First-principles data

We ran r2SCAN on L10 FeNi [P4/mmm] (remark: doubtful: the cell and its end members may not have kept one structure) and found that its mixing enthalpy (reference states: Ni and Fe, both in space group Fm-3m) is -477.4 meV atom⁻¹.
When L12 NiFe3 [Pm-3m, #221] is calculated with SevenNet-0 (machine-learned potential), the mixing enthalpy (reference states: Ni and Fe, both in space group Fm-3m) is -60.40 meV atom⁻¹.
When awaruite (Ni3Fe) is calculated with PET-OMat-S (machine-learned potential) (remark: doubtful: the cell and its end members may not have kept one structure), the mixing enthalpy (reference states: Ni and Fe, both in space group Fm-3m) is -110.5 meV atom⁻¹.